At the r2SCAN+rVV10 level, a surface O atom (bonded to Hf, and to Al of the adsorbate; 0.7 Å above the adsorbate-free surface's top heavy atom) beside reacted AlCl3 (split into AlCl2 (on Hf and O) and Cl (on Hf)) on bare m-HfO2(001) surface (surface coverage 0.95 nm⁻²) (remark: the surface is metastable, as it has a lower form; other products may be lower) shows a d(O–Hf) of 1.89 Å and a bond length between surface O and adsorbate Al of 1.71 Å.